Simulation summary

DFT-PBEsol run on HfV6Sn6(10-11) slab (P6/mmm), 4.1 Å film finished: average DOS within approximately ±0.2 eV of the Fermi level = 0.985 states/eV per atom
vdW-DF run on V4Pd (Fmmm) finished: average DOS within approximately ±0.2 eV of the Fermi level = 1.237 states/eV per atom
HISS run on Pt2NiAg (R-3m), (11-20) surface, 6.8 Å film (remark: doubtful: the run may have ended in a false, metastable or unconverged electronic or spin state) finished: average DOS within approximately ±0.2 eV of the Fermi level = 0.255 states/eV per atom, spin polarization near the Fermi level = 22.70 %, largest local spin magnetic moment μ_spin = 1.520 μB
DFT (r2SCAN) run on Mg2Sc6O(111) slab (Fm-3m), 15.6 Å film finished: average DOS within approximately ±0.2 eV of the Fermi level = 0.951 states/eV per atom
r2SCAN+rVV10 run on TiMnSb (P4/nmm), (001) surface, 6.0 Å film finished: average DOS within approximately ±0.2 eV of the Fermi level = 0.391 states/eV per atom
r2SCAN+SOC run on CaAuZn2 (Cmcm) finished: average DOS within approximately ±0.2 eV of the Fermi level = 0.507 states/eV per atom
r2SCAN+D3(BJ) run on VSn2Se6 (R-3), sheet, 1 layer (remark: not the ground state; doubtful) finished: average DOS within approximately ±0.2 eV of the Fermi level = 0.343 states/eV per atom
DFT-PBEsol run on BaUTe4(100) slab (C2/m), 12.3 Å film finished: average DOS within approximately ±0.2 eV of the Fermi level = 1.270 states/eV per atom, spin polarization near the Fermi level = 89.90 %, largest local spin magnetic moment μ_spin = 2.150 μB